Computed values

cubic Y3InN [Pm-3m, cubic] by r2SCAN meta-GGA -> DOS within ~0.2 eV of EF 0.396 states/eV per atom, isotropic shear modulus μ (Hill approximation) 69.75 GPa, E_VRH 167.0 GPa, second-order elastic constant C11 185.8 GPa, second-order elastic constant C12 45.01 GPa, second-order elastic constant C44 69.31 GPa
hexagonal Mo2SnC [P-6m2, hexagonal], lattice fixed to that of Mo2GaC by SCAN -> DOS within ~0.2 eV of EF 0.687 states/eV per atom, mean Fermi velocity ⟨vF⟩ 4.716 10⁵ m/s
Sc3Co2Ga [P4/mmm], -3.6% uniaxial strain along [001] by GGA-PBEsol -> DOS within ~0.2 eV of EF 0.506 states/eV per atom, electron spin polarization in an energy window around EF 19.22 %, largest atomic spin magnetic moment 0.541 Bohr magnetons, σ_uniaxial (tensile > 0) -3.679 GPa
Rh5Ge3 [Cmmm], on the lattice of Rh5Sn3 by r2SCAN+SOC -> DOS within ~0.2 eV of EF 0.494 states/eV per atom